{"formula": "ordered W0.75Mo0.25(0 1 0)", "sg": "#65", "case": "6.7 Å film", "xc": "PET-MAD-S 1.6 (machine-learned potential)", "specific surface energy [J/m²]": 3.39}
{"formula": "NiSi2(1 1 1)", "sg": "#225", "case": "15.7 Å film", "xc": "PET-OMat-S (machine-learned potential)", "specific surface energy [J/m²]": 1.10}